First-principles data

According to r2SCAN+rVV10, Cs2CaYbP2 (space group P-4m2) has a formation energy of -1.00 eV per atom.
At the r2SCAN level, AlMn₆Si (space group P4/mmm) shows a log moment slope with log volume of 1.03 and a hydrostatic bulk modulus of 105 GPa.
At the r2SCAN+rVV10 level, BaRuSnP (space group P4/nmm) shows a volume of 25.2 Å³ per atom.
According to r2SCAN shifted to the HSE06 gap with spin–orbit coupling, Pb₃CaCs₄F₁₂ (space group Im-3m) has an onset of direct absorption at 10 per μm of 4.62 eV, a direct absorption at 589 nm of 0.00 per μm and an efficiency of an ideal solar cell 0.5 μm thick by direct absorption of 0.7 %.
According to r2SCAN, Pa₂MgBa₃O₉ (space group P-3m1) has a nearest neighbours (Pa–O) of 2.12 Å, a nearest neighbours (Mg–O) of 2.13 Å and a nearest neighbours (Ba–O) of 2.94 Å.
According to r2SCAN, Ta6PtSn (space group Pm-3) has a magnetisation of 0.060 T and a spin polarisation at Fermi level of 18 %.
At the r2SCAN level, Ag2Zn3Ga8 (space group Cmmm) shows a mean Bader charge (Ag) of -0.37 e, a mean Bader charge (Zn) of 0.00 e and a mean Bader charge (Ga) of 0.09 e.
According to r2SCAN, SnZn₃Ca₄ (space group R-3m) has a nearest neighbours (Ca–Zn) of 3.09 Å and a nearest neighbours (Ca–Sn) of 3.22 Å.
At the r2SCAN level, ScNi2Ga2 (space group I4/mmm) shows a states at the Fermi level of 0.62 per eV per atom.
According to HSE06, WLiCl₆ (space group P1) has a calculated least direct gap of 1.24 eV.
At the r2SCAN level, Cu₄ScY (space group Immm) shows a permittivity at 633 nm (ε1) of -12 and a permittivity at 633 nm (ε2) of 8.0.
According to r2SCAN+U, NpKGeO₅ (space group C2/c) has a formation energy of -2.55 eV per atom.
At the r2SCAN level, SnGa₂Rh₅La₂ (space group P4/mbm) shows a states at Fermi level with spin-orbit coupling of 0.29 per eV per atom.
According to HSE06, C17H12ClNO2 (space group P-1) has a calculated least direct gap of 2.48 eV and a calculated band gap with spin-orbit coupling of 2.36 eV.
At the r2SCAN+rVV10 level, C₁₀H₁₆O₂ (space group Cc) shows a nearest neighbours (H–O) of 0.98 Å, a nearest neighbours (C–H) of 1.09 Å, a nearest neighbours (C–O) of 1.22 Å and a nearest neighbours (C–C) of 1.51 Å.
According to r2SCAN+rVV10, C4H6Cl2N2OV (space group P-1) has an other spins edge below the valence band top of 1.56 eV and an other spins edge above the conduction band bottom of 0.10 eV.
At the r2SCAN with spin–orbit coupling level, GaPbAg₂F₈ (space group P2/m) shows an orbital moments (spins along b, Ag) of 0.040 μB and an orbital moments (spins along [0.11 0 1], Ag) of 0.053 μB.
At the r2SCAN level, Zn₃Au₅Ag₂ (space group C2/c) shows a states at Fermi level with spin-orbit coupling of 0.25 per eV per atom.
According to r2SCAN, Al₄CuLa₃ (space group Pmmn) has a colour CIELAB (L*) of 81, a colour CIELAB (a*) of -3, a colour CIELAB (b*) of 1 and a colour CIELAB (C*) of 3.
At the r2SCAN+rVV10 level, CuKTeSe₃ (space group P2₁/m) shows a volume of 26.6 Å³ per atom.
According to HSE06, C₁₁H₁₄N₄O₉Zn (space group P-1) has a calculated least direct gap of 3.84 eV and a calculated band gap with spin-orbit coupling of 3.84 eV.
At the r2SCAN+U+rVV10 level, FeI₃Br₄ (space group Imm2) shows a net magnetic moment of 0.00 μB per atom.
At the r2SCAN level, In₈AuPd₆ (space group R-3) shows a volume of 19.8 Å³ per atom.
According to r2SCAN, Ru₅Hf₄Y (space group P4/mmm) has a permittivity at 633 nm (ε1) of 3.0 and a permittivity at 633 nm (ε2) of 24.
At the r2SCAN level, NiZnGa2 (space group Cmcm) shows a states at the Fermi level per eV per atom of its element (Ni 3d) of 0.29, a states at the Fermi level per eV per atom of its element (Zn 3d) of 0.009, a states at the Fermi level per eV per atom of its element (Ga 4s) of 0.045 and a states at the Fermi level per eV per atom of its element (Ga 4p) of 0.21.
According to r2SCAN, Cd₂PbCs₃F₉ (space group P-3m1) has a distance to the next valence band of 1.67 eV.
According to r2SCAN, Sn₃AlLa₄ (space group Pmm2) has a nearest neighbours (Al–Sn) of 2.83 Å, a nearest neighbours (Sn–Sn) of 2.99 Å, a nearest neighbours (La–Sn) of 3.33 Å and a nearest neighbours (La–Al) of 3.34 Å.
According to r2SCAN, In₃Ba₇N₂ (space group Cmmm) has a formation energy of -0.56 eV per atom.
At the r2SCAN+rVV10 level, In₂ZnTeS₃ (space group P1) shows an electron mass (at 5° from [11−1]) of 0.17 m_e, an electron mass (at 9° from [1−10]) of 0.21 m_e and an electron mass (at 10° from [111]) of 0.23 m_e.
According to r2SCAN, Mg3Pd2In2 (space group R-3m) has a mean Bader charge (Mg) of 1.53 e, a mean Bader charge (Pd) of -1.97 e and a mean Bader charge (In) of -0.32 e.
At the r2SCAN level, Ni₇Hf₃P₄ (space group C2/m) shows a permittivity at 633 nm (ε1) of 5.9 and a permittivity at 633 nm (ε2) of 20.
According to HSE06, AuYCaTe₃ (space group Pnma) has a calculated band gap of 1.24 eV.